{"compound": "adsorbate-free Mo(110)", "system": "C atom (in C10H14CuO4; bonded to H and 2 C, and to Mo of the surface) of the adsorbed product of the step Cu(acac)2 → Cu(acac)* + acac*, surface coverage 0.89 nm⁻²", "method": "RPBE ΔSCF on r2SCAN+rVV10 geometries", "remark": "not checked against measurements; the product may have lower forms", "C 1s BE shift from C with 4 bonded H neighbors in CH4 vapor (WF of the adsorbate-free surface added) [eV]": -2.22}
{"compound": "InGaZnO4 (amorphous, 6.9 surface OH per nm²)", "system": "C atom (bonded to H and 2 C, and to Ga of the surface) of intact adsorbed InCp, surface coverage 0.86 nm⁻²", "method": "PBEsol ΔSCF on r2SCAN+rVV10 geometries", "remark": "not checked against measurements; one small patch, and a learned potential made the glass; the surface is metastable, as it has a lower form; partly dissociated, with a bond stretched by over 18%", "core-level C 1s binding-energy shift (relative to C bonded to H, 2 C and In in gaseous InCp) [eV]": -1.30}
{"compound": "clean (10-10)-oriented AlN surface", "system": "C atom (bonded to H and 2 C, and to Al of the surface; one of 2 alike) of intact adsorbed RuCp2, surface coverage 1.08 nm⁻²", "method": "HSE06 ΔSCF on r2SCAN+rVV10 geometries", "remark": "not checked against measurements; partly dissociated, with a bond stretched by over 18%", "core-level C 1s binding-energy shift (relative to C bonded to H, 2 C and Ru in gaseous RuCp2) [eV]": -0.70}
{"compound": "clean (100)-oriented TiN surface", "system": "C atom (bonded to 3 H and N; one of 8 alike) of intact adsorbed Hf(NMe2)4, surface coverage 0.86 nm⁻²", "method": "RPBE ΔSCF on r2SCAN+rVV10 geometries", "remark": "not checked against measurements; the hole is probably overscreened in this small cell", "BE(C 1s) + Φ(adsorbate-free surface) − BE(C 1s, C bonded to 3 H and N in Hf(NMe2)4 gas) [eV]": -1.73}
{"compound": "clean m-ZrO2(-111)", "system": "C atom (bonded to H and 2 C; one of 3 alike) of intact adsorbed pyridine, surface coverage 0.75 nm⁻²", "method": "HSE06 ΔSCF on r2SCAN+rVV10 geometries", "remark": "not checked against measurements", "core-level C 1s binding-energy shift (relative to C bonded to H and 2 C in gaseous pyridine, 1.39 and 1.39 Å from its heavy neighbours) [eV]": 0.15}
{"compound": "Ru(0001) with a quarter monolayer of atomic oxygen adsorbed at hcp hollows in a (2×2) arrangement", "system": "C atom (bonded to 2 H, C and Ru, and to Ru of the surface) of intact adsorbed (2,4-dimethylpentadienyl)(ethylcyclopentadienyl)ruthenium, surface coverage 0.99 nm⁻²", "method": "RPBE ΔSCF on r2SCAN+rVV10 geometries", "remark": "not checked against measurements", "core-level C 1s binding-energy shift (relative to C bonded to 2 H, C and Ru in gaseous Ru(EtCp)(dmpd), after adding the adsorbate-free surface's work function) [eV]": 0.11}
{"compound": "Si3N4(0001) (β phase, NH2: 6.0 nm⁻², NH: 6.0 nm⁻²)", "system": "C atom (bonded to 3 H and Al; one of 3 alike) of intact adsorbed AlMe3, surface coverage 0.67 nm⁻²", "method": "PBEsol ΔSCF on r2SCAN+rVV10 geometries", "remark": "not checked against measurements", "C 1s binding energy shift relative to C bonded to 3 H and Al in gas-phase trimethylaluminum [eV]": -2.55}
{"compound": "α-cristobalite SiO2(101) with 4.9 single silanols per nm²", "system": "C atom (in C12H31AlN3; bonded to 2 H, N and C; C-N 1.45 Å, C-C 1.53 Å; one of 4 alike) of reacted Al(NEt2)3 (turned into C12H31AlN3 (with H from the slab, on O)), coverage 0.61 per nm²", "method": "HSE06 ΔSCF on r2SCAN+rVV10 geometries", "remark": "not checked against measurements; other products may be lower", "core-level C 1s binding-energy shift (relative to C bonded to 2 H, N and C in gaseous Al(NEt2)3) [eV]": 0.13}
{"compound": "Al2O3 (amorphous, 7.2 surface OH per nm²)", "system": "C atom (in a molecule with no bond to the surface; bonded to 3 F and C) of intact adsorbed CF3COOH, surface coverage 0.90 nm⁻²", "method": "r2SCAN ΔSCF on r2SCAN+rVV10 geometries", "remark": "not checked against measurements; one small patch, and a learned potential made the glass; the surface is metastable, as it has a lower form; at best metastable, as a reacted form is lower", "C 1s XPS chemical shift referenced to the C atom bonded to C and 3 F in the free CF3COOH molecule [eV]": -1.15, "C 1s chemical shift in the initial-state approximation, referenced to carbon bonded to 3 F and one C in the free CF3COOH molecule [eV]": -0.12, "core-hole screening contribution to the C 1s binding energy shift with respect to C bound to 3 F and another C in gaseous CF3COOH [eV]": -1.03}
{"compound": "bare Cu(111)", "system": "C atom (in C5H5Ru; bonded to H, 2 C and Ru; one of 5 alike) of the adsorbed product of the step RuCp2 → Ru(C5H5)* + C5H5*, coverage 1.14 per nm²", "method": "RPBE ΔSCF on r2SCAN+rVV10 geometries", "remark": "not checked against measurements; the product may have lower forms", "chemical shift of the carbon 1s binding energy relative to C with one H, 2 C and one Ru as neighbours in ruthenocene vapour, with the surface's pre-adsorption work function added [eV]": -0.86}
{"compound": "clean C54 TiSi2(001) surface", "system": "C atom (bonded to O and 2 C) of intact adsorbed acetylacetone (enol), surface coverage 0.64 nm⁻²", "method": "RPBE ΔSCF on r2SCAN+rVV10 geometries", "remark": "not checked against measurements; the thin slab distorts; the surface is metastable, as it has a lower form", "core-level C 1s binding-energy shift (relative to C bonded to O and 2 C in gaseous Hacac, 1.25, 1.43 and 1.50 Å from its heavy neighbours, after adding the adsorbate-free surface's work function) [eV]": -2.92}
{"compound": "hydroxylated monoclinic HfO2(-111), with 2.3 terminal OH and 2.3 bridging OH per nm²", "system": "C atom (in C2H3O2; bonded to 3 H and C) of reacted acetic acid (split into C2H3O2 (on Hf) and H (on O)), coverage 0.76 per nm²", "method": "HSE06 ΔSCF on r2SCAN+rVV10 geometries", "remark": "not checked against measurements; other products may be lower", "C 1s XPS chemical shift referenced to the C atom bonded to C and 3 H in the free AcOH molecule [eV]": -0.83}